Computed values

Compound & Case & Method & Result \\
\hline
gas-phase protolysis Ti(CH3)2Cp2 + CH3OH → Ti(CH3O)(CH3)Cp2 + CH4 & - & ωB97X-D3(BJ) & interatomic distance R(Ti-O) of the newly created bond in the first product 1.84 Å; Mayer bond order of the new Ti-O bond in the first product 1.02; Hirshfeld charge of Ti in the first product 0.37 e; newly formed H–C bond distance in product 2 1.10 Å; H–C Mayer bond order in the second product (new bond) 1.00 \\
pre-reactive complex of the gas-phase protonolysis reaction Ti(CH$_{3}$CH(CH$_{3}$)O)4 + N$_{2}$H$_{4}$ -> Ti(CH$_{3}$CH(CH$_{3}$)O)3(NH$_{2}$NH) + CH$_{3}$CH(CH$_{3}$)OH & spin singlet & ωB97X-D3(BJ) & distance between the Ti and O atoms whose bond is broken in the reaction 1.84 Å; Mayer bond order of the Ti–O bond broken in the reaction 0.89; distance between the H and N atoms whose bond is broken in the reaction 1.02 Å; Mayer bond order of the H–N bond broken in the reaction 0.97; Ti–N distance (bond formed in the reaction) 2.35 Å; bond order (Mayer) of the Ti–N bond formed on going from reactants to products 0.38 \\
TS2 for Ti–O bond cleavage of Ti(OSiH$_{3}$)$_{2}$(OH)–OSiH$_{3}$ by HCl in water, a cluster model of titanium silicate & 3 further explicit waters, etchant at 1 mol/L, its parts already together, a path on which the metal first binds the new group; at this point: Ti-O breaks & B3LYP-D4/C-PCM & Ti–O(leaving group) distance 3.193 Å; imaginary frequency magnitude 57 cm⁻¹ \\
TS3 for Ti-O bond rupture in the TiO$_{2}$ model cluster Ti(OH)$_{2}$F-OTi(OH)$_{3}$ by H$_{2}$O$_{2}$ in water, with the O-O bond of H$_{2}$O$_{2}$ unbroken & 3 further explicit waters, etchant at 1 mol/L, a path on which the metal first binds the new group; at this point: H transfer & B3LYP-D4/C-PCM & Ti–O(leaving group) distance 1.899 Å; imaginary frequency magnitude 756 cm⁻¹ \\